{"compound": "MgCo3FeO8", "space_group": "No. 12", "method": "HSE06", "highest Fe on-site moment magnitude within atom-centered spheres [Bohr magnetons]": 4.07, "highest Co on-site moment magnitude within atom-centered spheres [Bohr magnetons]": 1.04, "highest O on-site moment magnitude within atom-centered spheres [Bohr magnetons]": 0.12}
{"compound": "La7AgMn8O23", "space_group": "No. 6", "method": "r2SCAN+U", "heat of formation [eV atom⁻¹]": -2.80}